Calculated properties

[PBEsol on HSE06 geometries] m-zirconium dioxide, N-Sr pair (N_O–Sr_Zr), charge +2, spin 1/2, on the O site with 3 Zr at a mean 2.09 Å, about C1 symmetry, nucleus: Zr with 7 O at 2.01 to 2.32 Å and 1 N at 2.63 Å, 2.63 Å from the atom with the most spin: quadrupole coupling eQVzz/h of ⁹¹Zr = 53.0 MHz, net spin on the atom (in its Voronoi cell) = 0.003 electrons
[r2SCAN on HSE06 geometries] ordered Hf₀.₅Zr₀.₅O₂ (Pc, no. 7), Al-Ta pair (Al_Zr–Ta_Hf), polar orthorhombic phase, Hf and Zr in alternate (001) planes, charge +1, spin 1/2, about C1 symmetry, nucleus: Zr with 7 O at 2.04 to 2.30 Å, 3.67 Å from the atom with the most spin (remark: not checked against measurements; a lower, rearranged state exists; the sign means little, as η is near 1): quadrupole coupling eQVzz/h of ⁹¹Zr = -18.7 MHz